formula; space group; case; functional; theoretical energy band gap [eV]
Ge2SbGaTe5; P3m1; P3m1 order with 20% unlike pairs; r2SCAN meta-GGA; 0.00